Simulation summary

transition-state theory on rev-vdW-DF2//r2SCAN+rVV10 (no better than guessing on published processes) gives the initial uptake of RuO4 after the inhibitor 1,3-dimethylimidazol-2-ylidene (100 Pa; a layer with a one-molecule gap in each cell wherever it stays) on bare Ru(0001) versus methylated amorphous SiO2 (a model of SiOCH), with 2.8 Si-CH3 and 1.4 OH per nm² (precursor at 10 Pa) (remark: this method missed its lab check on sticking probabilities; first steps on ideal surfaces, not a film's selectivity; one patch of a glass that a learned potential made; the slab may have a lower form; this approach missed its lab check on selectivity; uptake on Ru(0001) may be too high; uptake on SiOCH may be too low) a log10 of the uptake rate ratio of Ru(0001) to SiOCH at 150 °C of 13.8, a log10 of the uptake rate ratio of Ru(0001) to SiOCH at 250 °C of 11.9 and a log10 of the uptake rate ratio of Ru(0001) to SiOCH at 350 °C of 10.6.